Crystal & Symmetry & System & Theory & Remark & Result \\
\hline
Y8GeAs4S3 & R-3m & neutral Y vacancy (next to 3 As, 1 Ge and 2 S), 32-atom cell & HSE06 & - & density of states within about 0.4 eV of the Fermi level 0.165 states/eV per atom \\
Sc$_2$Pd$_5$Au$_5$ & C2/m, No. 12 & $\mathrm{Zn_{Au}}$ (next to 4 Au, 6 Pd and 2 Sc), 1 in every 15 substituted & r2SCAN+SOC & - & density of states within about 0.4 eV of the Fermi level 0.309 states/eV per atom \\
Mg$_{12}$In$_3$Bi & P4/mmm, No. 123 & $\mathrm{Pb_{Mg}}$ (site 1 of 5), 1 in every 24 substituted & HSE06 & - & density of states within about 0.4 eV of the Fermi level 0.339 states/eV per atom \\
Ba6PdN & C2/m & neutral Ba vacancy (14-fold site), 32-atom cell & r²SCAN & - & density of states within about 0.4 eV of the Fermi level 0.954 states/eV per atom \\
CrPd$_{14}$Te & P4/mmm, No. 123 & neutral $\mathrm{Te_{Pd}}$ (site 1 of 5), 32 atoms/cell & r²SCAN & - & density of states within about 0.4 eV of the Fermi level 1.063 states/eV per atom; spin polarisation near the Fermi level 18.40 %; largest spin moment on one atom 3.483 μB \\
CrPt$_3$ & I4/mmm, No. 139 & neutral $\mathrm{v_{Cr}}$, 32 atoms/cell & PBEsol & - & density of states within about 0.4 eV of the Fermi level 1.136 states/eV per atom; spin polarisation near the Fermi level 4.02 %; net spin moment of the cell 2.697 μB; largest spin moment on one atom 2.438 μB \\
SnPtS$_2$Te$_2$ & P3m1, No. 156 & - & rVV10 & doubtful: it relaxed to a cell whose proportions differ from the given one's by over 8% & density of states within about 0.4 eV of the Fermi level 0.425 states/eV per atom; shear modulus (Hill average) 13.05 GPa; Young's modulus (Hill average) 35.55 GPa; elastic constant C11 84.74 GPa; elastic constant C12 48.47 GPa; elastic constant C13 31.63 GPa \\
Sc$_3$Ir$_2$Cu & Cmmm, No. 65 & - & vdW-DF2 & - & density of states within about 0.4 eV of the Fermi level 0.552 states/eV per atom \\